{"formula": "amorphous InGaZnO4 of low density (5.53 g/cm³)", "case": "O atom (neighbours Ga at 1.86 Å (which has 4 O), Ga at 1.88 Å (4 O), In at 2.13 Å (5 O)), defect-free, quenched sample 4, 1 eV broadening, energy scale calibrated to ZnO's measured peak", "xc": "r2SCAN with a full core hole", "remark": "such values missed their lab check; a learned potential made the glass", "onset of the O K-edge absorption (where the cross-section reaches 0.25 Mb) [eV]": 532.75, "centroid of the O K-edge absorption (over 528 to 548 eV) [eV]": 538.31, "peak energy of the O K-edge absorption (1st of 2 peaks) [eV]": 534.4, "peak energy of the O K-edge absorption (2nd of 2 peaks) [eV]": 535.7}